{"formula": "MnFe2Co3", "sg": "P-3m1", "case": "(10-12) surface", "xc": "r2SCAN", "surface formation energy [J/m^2]": 2.71}
{"formula": "Zr₄Co₂In₃Sn₂", "sg": "Pbam, orthorhombic", "xc": "r2SCAN", "formation energy per atom [eV atom⁻¹]": -0.35}
{"formula": "Na₂MgTl", "sg": "P6₃/mmc, hexagonal", "xc": "r2SCAN", "intermediate principal plasma energy normalized to the largest": 1, "solar absorptance αs (flat surface) [%]": 42, "T_vis (daylight, 200 nm thick film) [%]": 0.00, "LSPR quality factor −ε′/ε″ (λ = 555 nm)": 0.41, "reflectance at 555 nm [%]": 57, "reflectance contrast between polarisations at 555 nm [points]": 17}
{"formula": "BaCu₂O₂", "sg": "I4₁/amd, tetragonal", "xc": "HSE06", "calculated minimum direct band gap [eV]": 2.59}
{"formula": "ZrMoN", "sg": "P4/nmm, tetragonal", "xc": "r2SCAN, from the Fermi surface", "mean plasma energy ħω_p [eV]": 4.99}
{"formula": "Ag₂SiTe₂Se", "sg": "Cmc2₁, orthorhombic", "xc": "HSE06", "calculated band gap Eg [eV]": 1.08}
{"formula": "BaCa₂RhO₅", "sg": "Immm, orthorhombic", "xc": "HSE06", "calculated band gap Eg [eV]": 1.62}
{"formula": "SrCa5O6", "sg": "C2/m", "xc": "r2SCAN+rVV10", "G [GPa]": 78, "Young's modulus (Y) [GPa]": 191}
{"formula": "zinc-blende ZnTe", "case": "gap: G0W0, wavelength: 589, thickness: 100", "xc": "r2SCAN with independent particles and G0W0's gap, at long wavelengths", "static refractive index in the independent-particle approximation": 2.65, "zero-frequency birefringence at the independent-particle level": 0.000, "observed": "refractive index 3.06 (cubic, point group -43m, single crystal, at 589 nm)"}
{"formula": "wurtzstannite Cu₂ZnGeS₄", "xc": "r2SCAN+rVV10", "volume per atom [Å^3/atom]": 18.3}
{"formula": "SrLaIr", "sg": "P2₁/m, monoclinic", "xc": "r2SCAN", "bulk modulus B0 [GPa]": 40}
{"formula": "BaMn₆O₁₂", "sg": "C2/m, monoclinic", "xc": "r2SCAN+U", "volume per atom [Å^3/atom]": 11.1}